orthorhombic TaTiIr10 (space group Pmmm) (1 + 1 superlattice) was studied in vdW-DF (remark: doubtful: it includes the strain energy of another functional's geometry), where its formation energy equals -0.41 eV atom⁻¹.
Within TM, TiTaRe2Mo2 (space group Imm2) (1 + 1 superlattice) (remark: doubtful: it includes the strain energy of another functional's geometry) is found to have a formation energy of -0.04 eV atom⁻¹.
trigonal CsAlAsH (space group P3m1) was studied in GGA-PBEsol, where its ΘD (elastic) equals 260.5 K.
Within GAM, orthorhombic BaSrOTe (space group Pma2) (2 + 2 superlattice) is found to have a conduction-band effective mass of 0.40 mₑ.
Within LDA, monoclinic HfZrRu2N4 (space group P2/m) (remark: doubtful: it includes the strain energy of another functional's geometry) is found to have a formation energy of -1.07 eV atom⁻¹.
Within r²SCAN, orthorhombic Pt2Ag5Au5 (space group Pmmm) (1 + 1 superlattice) is found to have a ρ of 15.60 g/cm^3, an avg. NN distance rNN of 2.860 angstrom, a cell length a of 4.068 angstrom, a b-axis length of 4.113 angstrom, a c-axis lattice parameter of 12.18 angstrom and an avg. distance from Ag to its 12 NNs of 2.891 angstrom.
monoclinic Co2Ni3Pt3Al4 (space group Pm) (1 + 1 superlattice) was studied in OFR2, where its total magnetic moment per atom equals 0.22 μB per atom.
orthorhombic Ga4Se4TeS (space group Pmm2) (2 + 2 superlattice) was studied in GGA-PBEsol, where its strong-absorption edge at α = 10 × 10⁴ cm⁻¹ equals 2.565 eV, its R(589 nm) equals 27.78 %, its n(589 nm) equals 3.224, its optical constant k at λ = 589 nm equals 0.121, its n(193 nm) equals 1.728 and its optical constant k at λ = 193 nm equals 2.061.